DFT results

Y5LaAs3P3 (Cm) by WC (remark: doubtful: it includes the strain energy of another functional's geometry) → mixing enthalpy with respect to C2/m LaY5As6 and C2/m LaY5P6 4.679 meV atom⁻¹